DFT results

1. TaRhP(001) surface (Pnma), film thickness 14.3 Å: HISS density of states within about 0.2 eV of the Fermi level 0.517 states/eV per atom
2. Ti₃MoC₃(001) surface (Cmcm), film thickness 8.6 Å: BEEF-vdW density of states within about 0.2 eV of the Fermi level 0.290 states/eV per atom
3. MoCr (Pm-3m), (110) surface, 8.4 Å film: DFT (PBEsol) density of states within about 0.2 eV of the Fermi level 1.141 states/eV per atom
4. GdNiO3 (Pnma), (100) surface, 10.9 Å film: DFT (PBEsol) density of states within about 0.2 eV of the Fermi level 0.311 states/eV per atom, spin polarisation near the Fermi level -29.04 %, largest spin moment on one atom 6.856 μB